First-principles data

Si2Ti [Cmcm], fluorine interstitial
functional: PBEsol
remark: not checked against measurements
formation energy relative to the most stable F site in the extreme Ti-rich limit, where a native defect has zero formation energy: 2.14 eV
formation energy relative to the most stable F site in the extreme Si-rich limit, where a native defect has zero formation energy: 2.00 eV
defect formation energy relative to the lowest-energy F site, with chemical potentials halfway between their extremes: 1.51 eV